C₁₃H₁₀Cl₂N₂O (C2/c)
functional: r2SCAN+rVV10
mean C Bader volume: 9.9 Å^3
mean H Bader volume: 5.6 Å^3
mean O Bader volume: 15.4 Å^3
mean N Bader volume: 13.9 Å^3
mean Cl Bader volume: 31.9 Å^3

scandium zirconium phosphide (Sc₃ZrP₄) (Cmmm)
functional: r2SCAN meta-GGA
mean Sc Bader volume: 10.5 Å^3
mean Zr Bader volume: 13.4 Å^3
mean P Bader volume: 26.1 Å^3

rubidium thallium aluminum antimonide (Rb₂TlAlSb₂) (Ibam)
functional: r2SCAN+rVV10
mean Rb Bader volume: 31.9 Å^3
mean Tl Bader volume: 31.9 Å^3
mean Al Bader volume: 11.9 Å^3
mean Sb Bader volume: 53.6 Å^3

gold bismuth antimonide (Au₂BiSb) (R-3m)
functional: r2SCAN+rVV10
mean Au Bader volume: 24.4 Å^3
mean Bi Bader volume: 24.6 Å^3
mean Sb Bader volume: 22.1 Å^3

Zr-Pd-In-Al compound Zr₃Pd₃In₂Al (Amm2)
functional: r2SCAN meta-GGA
mean Zr Bader volume: 15.0 Å^3
mean Pd Bader volume: 24.3 Å^3
mean In Bader volume: 20.9 Å^3
mean Al Bader volume: 10.3 Å^3

CoP₄O₁₁ (P2₁/c)
functional: r2SCAN+U
mean Co Bader volume: 9.3 Å^3
mean P Bader volume: 3.0 Å^3
mean O Bader volume: 16.4 Å^3

Ca-Mg-Cu-Ga compound Ca₂MgCu₃Ga₄ (P-4m2)
functional: r2SCAN meta-GGA
mean Ca Bader volume: 14.1 Å^3
mean Mg Bader volume: 6.9 Å^3
mean Cu Bader volume: 19.5 Å^3
mean Ga Bader volume: 22.7 Å^3

Sr-Mg-Cu compound SrMg₆Cu₆ (Immm)
functional: r2SCAN meta-GGA
mean Sr Bader volume: 19.0 Å^3
mean Mg Bader volume: 8.1 Å^3
mean Cu Bader volume: 26.0 Å^3

Cs2Cu2CrS4 (P42/mcm)
functional: r2SCAN meta-GGA
mean Cs Bader volume: 34.3 Å^3
mean Cu Bader volume: 14.0 Å^3
mean Cr Bader volume: 10.1 Å^3
mean S Bader volume: 28.4 Å^3

NiCO₄ (P2₁)
functional: r2SCAN+U
mean Ni Bader volume: 9.4 Å^3
mean C Bader volume: 2.8 Å^3
mean O Bader volume: 12.7 Å^3

C₆H₆AgNO₃S (P2₁/c)
functional: r2SCAN+rVV10
mean Ag Bader volume: 22.9 Å^3
mean C Bader volume: 10.6 Å^3
mean O Bader volume: 15.8 Å^3
mean N Bader volume: 13.5 Å^3
mean H Bader volume: 5.0 Å^3
mean S Bader volume: 5.2 Å^3

La3Co2Si3 (P21/m)
functional: r2SCAN meta-GGA
mean La Bader volume: 23.8 Å^3
mean Co Bader volume: 16.5 Å^3
mean Si Bader volume: 22.2 Å^3

W-Ni-Ir compound WNi₄Ir (F-43m)
functional: r2SCAN meta-GGA
mean W Bader volume: 13.6 Å^3
mean Ni Bader volume: 9.9 Å^3
mean Ir Bader volume: 17.0 Å^3

Ni₂ScGeO₆ (P1)
functional: r2SCAN+U
mean Ni Bader volume: 8.2 Å^3
mean Sc Bader volume: 8.3 Å^3
mean Ge Bader volume: 6.2 Å^3
mean O Bader volume: 11.4 Å^3

potassium lithium tin telluride (K₂Li₂SnTe₄) (Fmm2)
functional: r2SCAN+rVV10
mean K Bader volume: 22.3 Å^3
mean Li Bader volume: 4.0 Å^3
mean Sn Bader volume: 24.4 Å^3
mean Te Bader volume: 50.9 Å^3

Rh-Pt compound RhPt₇ (Fm-3m)
functional: r2SCAN meta-GGA
mean Rh Bader volume: 13.6 Å^3
mean Pt Bader volume: 15.4 Å^3

yttrium zinc antimonide (Y₆Zn₂Sb) (Immm)
functional: r2SCAN meta-GGA
mean Y Bader volume: 23.0 Å^3
mean Zn Bader volume: 31.8 Å^3
mean Sb Bader volume: 46.4 Å^3

C26H18Br2N2Ni (P-1)
functional: r2SCAN+rVV10
mean N Bader volume: 15.9 Å^3
mean H Bader volume: 6.5 Å^3
mean Ni Bader volume: 12.9 Å^3
mean C Bader volume: 11.1 Å^3
mean Br Bader volume: 38.1 Å^3

C₁₁H₁₅N₃O₅ (P2₁)
functional: r2SCAN+rVV10
mean C Bader volume: 7.6 Å^3
mean H Bader volume: 6.1 Å^3
mean O Bader volume: 14.8 Å^3
mean N Bader volume: 13.0 Å^3

cerium copper chromium oxide (CeCu₃Cr₄O₁₂) (Im-3)
functional: r2SCAN+U
mean Ce Bader volume: 14.2 Å^3
mean Cu Bader volume: 9.2 Å^3
mean Cr Bader volume: 7.2 Å^3
mean O Bader volume: 10.3 Å^3

lanthanum rhodium antimonide (La₃RhSb) (Pnma)
functional: r2SCAN+rVV10
mean La Bader volume: 25.6 Å^3
mean Rh Bader volume: 31.7 Å^3
mean Sb Bader volume: 42.1 Å^3

Ca₉Sb₃N₂ (P-3m1)
functional: r2SCAN+rVV10
mean Ca Bader volume: 15.3 Å^3
mean Sb Bader volume: 53.1 Å^3
mean N Bader volume: 19.1 Å^3

sodium titanium oxide (Na₂Ti₄O₉) (C2/m)
functional: r2SCAN meta-GGA
mean Na Bader volume: 10.0 Å^3
mean Ti Bader volume: 7.1 Å^3
mean O Bader volume: 15.0 Å^3

Ti-Cu-Zn compound Ti₃Cu₂Zn₃ (Immm)
functional: r2SCAN meta-GGA
mean Ti Bader volume: 11.7 Å^3
mean Cu Bader volume: 14.5 Å^3
mean Zn Bader volume: 16.7 Å^3